1. OsAl in Pm-3m, Br trapped at a vacancy of Os: r2SCAN (remark: not checked against measurements; the small cell strains the interstitial, raising its energy) log10 of the vacancy concentration per host atom required to trap 50% of the Br at 100 °C -83.7, log10 of the vacancy concentration per host atom required to trap 50% of the Br at 400 °C -46.8, log10 of the vacancy concentration per host atom required to trap 50% of the Br at 800 °C -29.8
2. trinickel silicide in No. 221, one Br atom captured by the Si monovacancy: RPBE on rescaled r²SCAN geometries (remark: not checked against measurements; the small cell strains the interstitial, raising its energy) log10 of the vacancy concentration per host atom required to trap 50% of the Br at 100 °C -77.8, log10 of the vacancy concentration per host atom required to trap 50% of the Br at 400 °C -42.8, log10 of the vacancy concentration per host atom required to trap 50% of the Br at 800 °C -26.6